Simulation summary

Compound & Case & Theory & Remark & N-N bond length (min) [Å] & d$_{max}$(N–N) [Å] & Adsorbate–surface N–Hf bond length [Å] & Vertical distance above the highest heavy atom of the adsorbate-free surface [Å] \\
\hline
bare monoclinic HfO2(-111) & N atom (in C6H4N3; bonded to 2 N, and to Hf of the surface) of reacted benzotriazole (split into C6H4N3 (on Hf) and H (on O)), coverage 0.76 per nm² & r2SCAN+rVV10 & other products may be lower & 1.30 & 1.37 & 2.35 & 1.1 \\